First-principles data

Within HISS, Tc incorporated on the Zr sublattice in m-zirconia (spin magnetic moments of 2 and 1 μB in charge states -3 and -4, respectively, metastable in charge state -4) (remark: one charge is never the lowest (negative U); the spin is unsure; a lower electronic state was found; one charge would lose its carrier to a band; the host also self-traps holes; such values missed their lab check) is found to have a vertical emission energy for radiative capture of a hole by the defect in charge state -4 of 4.78 eV. An O atom (bonded to H and O, and to Ga of the surface) of intact adsorbed H2O2 on bare GaN(10-10) (coverage 1.01 per nm²) was studied in r2SCAN+rVV10 (remark: at best metastable, as a reacted form is lower), where its length of the O–H bond equals 0.97 Å, its r(O-O) equals 1.47 Å, its adsorbate–surface O–Ga bond length equals 2.05 Å and its height relative to the topmost heavy atom of the surface before adsorption equals 1.8 Å. the Ru(CH3CH(CH2)CH3)Cl3 adsorbate on the (Al,Ru)-terminated RuAl(110) slab was studied in optB88-vdW//rev-vdW-DF2 (remark: the same calculation in rev-vdW-DF2 missed its lab check), where its formation energy ΔE_f with respect to solid ruthenium and gaseous CH4, HCl and H2 equals -1.03 eV. Within harmonic transition-state theory on r2SCAN+rVV10//rev-vdW-DF2, the splitting of surface-bound N2H4 into 2 surface-bound NH2 fragments on the (321) face of molybdenum already carrying 3.6 N(CH3)2 per square nanometer (cell cross-section 1.11 nm^2) (remark: the same calculation in rev-vdW-DF2 missed its lab check on clean surfaces' barriers) is found to have a base-10 logarithm of the forward reaction rate constant in s⁻¹ at 200 °C of 8.9, a base-10 logarithm of the forward reaction rate constant in s⁻¹ at 300 °C of 9.7, a base-10 logarithm of the forward reaction rate constant in s⁻¹ at 400 °C of 10.3 and a log10(k_rev/s⁻¹) at 300 °C, per site at unit coverages of -21.6. Within rev-vdW-DF2, the band of the O-H stretch of hydrogen-bonded OH bonded to two La (one mode per cell) at the reacting site before the step O-H* + HfCl4 → O-HfCl3* + HCl on hydroxylated hexagonal La2O3(0001), with 10.0 OH per nm² (1.2 nm² cell) (remark: such values missed their lab check in r2SCAN+rVV10; one of several forms of this termination) is found to have a vibrational frequency in the harmonic approximation of 3532 cm^-1. The band of the N-C stretch of CH3 bonded to N (mixed with the N-C stretch of CH2 bonded to C and N; C-C stretch of CH3 bonded to C; the higher in wavenumber of 2 such; one mode per cell) at the reacting site before the step N-Hf(NH2)(NEtMe)2* + NH3 → N-Hf(NH2)2(NEtMe)* + HNEtMe (earlier: Hf(NEtMe)4 binds at N-H and loses NEtMe as HNEtMe, then NH3 replaces the grafted group's NEtMe with NH2, releasing HNEtMe) on (0001) face of beta-Si3N4 carrying 6.0 NH2 sites and 6.0 NH sites per nm² (supercell cross-section 1.5 nm²) was studied in r2SCAN+rVV10 (remark: such values missed their lab check in r2SCAN+rVV10), where its vibrational frequency in the harmonic approximation equals 1134 cm^-1. An In atom (bonded to 6 O; 3.89 Å from the defect) at an O vacancy (charge +2; the missing O was bonded to 1 Ga and 3 Zn; nearest metals Zn at 2.4 Å, Zn at 2.5 Å, Zn at 2.6 Å, Ga at 2.7 Å and In at 3.1 Å) in In-Ga-Zn oxide (amorphous, 3:2:1 metal atomic ratio) was studied in r²SCAN (remark: not checked against measurements; a learned potential made the glass; without the cell's charged background, about 0.2 eV higher per unit of positive charge; with the core hole its sign may differ), where its initial-state indium 1s core-electron binding energy minus its mean value in the film without defects equals 0.02 eV and its initial-state ΔBE(In 1s) vs. the same atom without the defect equals 0.00 eV. Interstitial N in vanadium aluminum carbide (V2AlC) in P63/mmc, No. 194 (most stable position, N coordination: 3 Al + 2 V, N source: N2(g)) was studied in r2SCAN+rVV10 on rescaled r2SCAN geometries (remark: not checked against measurements), where its dissolution energy neglecting zero-point vibrations equals -0.91 eV and its dissolution energy with r2SCAN zero-point correction equals -0.88 eV. The vacancy-Si pair (V_Ga–Si_Ga) in ZB gallium arsenide (charge -1, spin 1/2, about C1 symmetry, nucleus: As with 3 Ga at 2.42 to 2.46 Å, 3.6 Å from the atom with the most spin) was studied in DD-PBE0 on HSE06 geometries, where its eQV_zz/h at the ⁷⁵As nucleus equals -39.8 MHz and its site spin magnetisation (Voronoi-cell integration) equals 0.101 electrons. Within PBEsol on r2SCAN geometries, interstitial B (0.6 Å outside the electrode's outer plane; nearest its centre are B at 0.0 Å, Al at 2.1 Å and Al at 2.1 Å) in a stack of Ti3AlC–monoclinic HfO2–Ti3AlC junction with all three layers (001)-oriented (remark: atoms' shifts narrowly missed their lab check; one small model of the interface; the stack's own moments are left out) is found to have a mean defect-induced chemical shift of the titanium 2p binding energy (initial state, 2 atoms at 3.9 Å from the defect centre) of -0.01 eV. An O atom (neighbours In at 2.16 Å (which has 5 O), In at 2.21 Å (6 O), In at 2.22 Å (6 O), In at 2.31 Å (5 O)) in indium gallium oxide (amorphous, 2 In per 1 Ga) (non-defective cell, melt-quench realization 3) was studied in LAK ΔSCF on r2SCAN geometries (remark: not checked against measurements; a learned potential made the glass), where its O 1s binding energy relative to the average for oxygen in the defect-free film equals -0.09 eV. Within LC-ωPBE-D3(BJ)/SMD//B3LYP-D4 with no outer waters, the aqueous conversion of [Sn(C2HO4)(H2O)3]⁺ (roughly square pyramidal, singlet, ligand bound by 2 carboxyl O, protonated at carboxyl O) to [Sn(C2HO4)(H2O)2]⁺ (seesaw, singlet, ligand bound by 2 carboxyl O, protonated at carboxyl O) (balanced by liquid water; ligand, in any protonation state: oxalate) (remark: not checked against measurements) is found to have a standard Gibbs free energy change at 25 °C of -8.4 kJ/mol. Within ωB97M-V//ωB97X-D3(BJ), the gas-phase protolysis MoCl2F3 + HF → MoClF4 + HCl is found to have an Eckart κ(T) for the highest transition state at T = 100 °C of 1, an Eckart κ(T) for the highest transition state at T = 200 °C of 1, an Eckart κ(T) for the highest transition state at T = 300 °C of 1 and an Eckart κ(T) for the highest transition state at T = 400 °C of 1. Within HISS, a Ge dangling bond backed by two Si and one Ge near the interface of SiO2 on relaxed Si0.25Ge0.75(001) (0.9 Å into the Si0.25Ge0.75 from interface 1, total charge 0, reaction: Ge• + HF → Ge-F + H) (remark: one path at one site in one model; the released atom ends up bonded, not free; an end point may not be fully relaxed; not checked against measurements) is found to have an initial-state energy, E_IS, with the lone neutral dangling bond and HF in the gas phase as the energy zero of -0.12 eV and an E_TS relative to neutral DB + HF(g) of 1.40 eV. an O-site vacancy at the (010)-plane 180° domain wall in Pca2₁ orthorhombic Hf0.5Zr0.5O2 (with the tetragonal pattern kept and the polar layers in register, cations ordered in planes that alternate along c, at -1% biaxial strain across the polar axis, charge 0, defect at (0.25, 0.75, 0.25) of the non-polar parent's cell, 3-fold O site, one defect per 53 Å² of wall) was studied in LDA on r2SCAN+rVV10 geometries (remark: not checked against measurements; the wall slides freely from some places; the wall is held partway through a step, so it depends on the defects' spacing), where its E_bind (defect–wall, positive when attractive) equals 0.189 eV. The vacancy-Sn pair (V_P–Sn_In) in cubic indium phosphide in F-43m, No. 216 (charge +1, spin 1/2, about Cs symmetry, nucleus: Sn with 3 P at 2.61 Å, part of the defect, 3.85 Å from the atom with the most spin) was studied in HSE06 (remark: this charge is never the stable one), where its site spin magnetisation (Voronoi-cell integration) equals 0.107 electrons, its local s-channel spin population (PAW-sphere projection) equals 0.104 electrons, its integrated p spin density inside the atomic PAW sphere equals 0.018 electrons and its atomic f spin population ρ_f (PAW sphere) equals 0.001 electrons. AlH(CH3)2* → AlH(CH3)* + CH3* over RhAl(110) terminated by Al and Rh, CH3 precoverage 7.9 nm⁻² (cell cross-section 1.01 nm^2) was studied in optB88-vdW//rev-vdW-DF2 (remark: the same calculation in rev-vdW-DF2 missed its lab check on clean surfaces' barriers; the surface itself rearranges; the layer rearranges into a higher form than its reference, and a lower one may exist; it binds differently on the clean surface; the clean surface's value is doubtful), where its transition-state destabilization relative to the clean surface, both energies referenced to the gas (positive = less stable) equals 2.83 eV. Within optB88-vdW//rev-vdW-DF2, decomposition of CH2N* to HCN* + H* on Ru/Si-terminated RuSi(110) in the CsCl structure type, preloaded with 14.4 Si/nm² (cell cross-section 0.97 nm^2) (remark: the same calculation in rev-vdW-DF2 missed its lab check on clean surfaces' barriers) is found to have a reaction barrier measured from the adsorbed reactant of 1.89 eV and a transition-state destabilization relative to the clean surface, both energies referenced to the gas (positive = less stable) of -0.18 eV. Within HSE06, interstitial H near the Al2SiO5/GaN(0001) interface (3.3 Å inside the amorphous Al2SiO5 from interface 2, where it meets the N face (000-1) of GaN, charge +1 geometry bonded to 1 O, charge -1 geometry bonded to 2 Al) (remark: one site in one model; this method missed its lab check) is found to have an A_iso(1H) of the atom with the highest spin population, q = 0 of 1438.6 MHz. SiH2I2* on Si-terminated tetragonal WSi2(112) with Cl* preadsorbed at 8.0 nm⁻² (cell cross-section 1.24 nm^2) was studied in RPBE//rev-vdW-DF2 (remark: the same calculation in rev-vdW-DF2 missed its lab check on clean surfaces; the surface itself rearranges; the layer rearranges into a lower form than its reference; the layer has a lower arrangement that the search missed; may include a further rebuilding of the surface), where its E_ads (negative if bound) equals 0.23 eV and its change in adsorbate binding energy from the clean surface (positive = weakened, negative = strengthened) equals 0.05 eV. The recoil ejection of Mg from the surface of hydroxylated MgO(111), with 13.1 bridging OH per nm² (kick along the outward normal to the Mg atom, which has 6 Mg-O bonds to the surface and lies 2.02 Å below the highest atom, 0.91 nm² cell at 0 K, one trajectory after a recoil of 22.13 eV) was studied in r2SCAN molecular dynamics, where its normal kinetic energy of the Mg atom at 4.12 fs equals 20.51 eV, its normal kinetic energy of the Mg atom at 8.49 fs equals 17.63 eV, its normal kinetic energy of the Mg atom at 12.36 fs equals 16.18 eV, its normal kinetic energy of the Mg atom at 17.23 fs equals 14.44 eV, its normal kinetic energy of the Mg atom at 21.49 fs equals 12.36 eV and its normal kinetic energy of the Mg atom at 27.23 fs equals 9.50 eV. Within HSE06 ΔSCF on r2SCAN+rVV10 geometries, a surface O atom (bonded to 2 Ga, and to Si of the adsorbate; 0.9 Å above the adsorbate-free surface's top heavy atom) beside reacted SiHMe3 (split into C3H9Si (on O) and H (on Ga)) on clean β-Ga2O3(010) surface (adsorbed at a surface density of 0.73 × 10¹⁴ per cm²) (remark: its lab check passed, but had no case like this; the surface is metastable, as it has a lower form; other products may be lower) is found to have a binding energy E_b of the oxygen 1s level with respect to the vacuum level of the surface without adsorbates (calibrated to one measured line) of 537.36 eV and an O 1s binding energy shift relative to the substrate peak of 1.07 eV. monolayer H-MoTe2 on a monolayer of polar CuBiP2S6 (√3×√3 on 1×1 cells, rotated by 30°, the polar layer strained to fit, the polar layer's dipole away from H-MoTe2, which lies on its side without the Cu) was studied in rev-vdW-DF2 (remark: not checked against measurements; sensitive to the choice of valence shells), where its E_b equals 19.78 meV/Å² and its spacing of the atomic planes bounding the van der Waals gap equals 3.310 Å. A surface Hf atom (bonded to 5 O, and to 2 F of the adsorbate; 0.8 Å below the adsorbate-free surface's top heavy atom) beside intact adsorbed WF6 on bare (001) surface of monoclinic HfO2 (adsorbed at a surface density of 0.95 × 10¹⁴ per cm²) was studied in PBEsol ΔSCF on r2SCAN+rVV10 geometries (remark: its lab check passed, but had no case like this; the surface is metastable, as it has a lower form; its calibration, in a metal, may not carry over; at best metastable, as a reacted form is lower; a bond of the surface opens; less sure for a transition metal in a compound), where its binding energy E_b of the hafnium 4f7/2 level with respect to the vacuum level of the surface without adsorbates (calibrated to one measured line) equals 22.02 eV.